Simulation summary

r²SCAN predicts that the (100) facet of LaMg4Rh in Pmma, No. 51 (Mg-terminated, with LaMgRh beneath) has an E_vac − E_F of 3.27 eV.
r²SCAN predicts that the (10-11) surface of Er5Ge3C in P63/mcm (ending in C over Er) has an E_vac − E_F of 2.62 eV.
r²SCAN gives the (10-11) facet of Ti5Si in R32, No. 155 (Ti-terminated, with Si beneath) an E_vac − E_F of 3.25 eV.
r²SCAN gives the (01-1) facet of Magnéli phase V9O17 (O-terminated, with VO2 beneath) an E_vac − E_F of 5.61 eV.
r²SCAN gives the (10-10) facet of TmCuSi in P63/mmc, No. 194 (CuSi-terminated, with 2 Tm beneath) an E_vac − E_F of 4.35 eV.
r²SCAN gives the (10-11) facet of Sr14Al8Ge3 in R-3, No. 148 (terminated by half a plane of Sr, with Al beneath) an E_vac − E_F of 2.82 eV.
r²SCAN gives the (11-20) surface of V3Cr3Ga2 in R32 (ending in 2 Ga over 2 V) an E_vac − E_F of 4.65 eV.
r²SCAN predicts that the (101) surface of TiAu in P4/mmm (ending in TiAu over TiAu) has an E_vac − E_F of 4.40 eV.
r²SCAN gives the (100) facet of Zr4CO in P2/m, No. 10 (terminated by 2 Zr, with CO beneath) an E_vac − E_F of 4.26 eV.
r²SCAN gives the (001) facet of Sr6Ge5N2 in Pmmn, No. 59 (terminated by 2 Sr, with 2 Ge beneath) an E_vac − E_F of 3.05 eV.
r²SCAN gives the (100) facet of L12 Fe3Al (terminated by 2 Fe, with FeAl beneath) an E_vac − E_F of 4.61 eV.
r²SCAN gives the (001) facet of Y3Pd2Si3 in Cmcm, No. 63 (Y-terminated, with Pd beneath) an E_vac − E_F of 2.68 eV.
r²SCAN gives the (110) surface of Ga2Al3O8 in C2/m (ending in O over O and Ga) an E_vac − E_F of 6.76 eV.
r²SCAN gives the (100) surface of Sr3Hg2 in P4/mbm (ending in half a plane of Sr over Hg) an E_vac − E_F of 2.62 eV.
r²SCAN gives the (100) facet of Cu3Au-type CrPt3 (terminated by 2 Pt, with CrPt beneath) an E_vac − E_F of 5.37 eV.
In the lab, Ca6Al7O16 (C12A7 electride, I-43d) shows a work function of 2.4 eV. r²SCAN predicts that the (110) facet of mayenite electride (Ca6Al7O16) (O-terminated, with Ca2Al beneath) has an E_vac − E_F of 3.21 eV.